Calculated properties

Calculations on lanthanum on the hafnium site (La(Hf)) in hafnium oxide HfO2 (P4_2/nmc, tetragonal) with r2SCAN with HSE06 band edges (remark: less sure for a partly filled d or f shell; the host's gap may be too narrow; this method missed its lab check) yield a transition level above valence band (-1/-2) of 5.73 eV and a transition level below conduction band (-1/-2) of 0.63 eV.
With DD-RSH-CAM + a hydrogenic model with r2SCAN's band mass, we obtain for a copper interstitial (Cu(i)) in zinc-blende SiC (remark: a lower state may be missing; less sure for a partly filled d or f shell; this method missed its lab check) a transition level above valence band (+1/0) of 2.40 eV and a transition level below conduction band (+1/0) of 0.04 eV.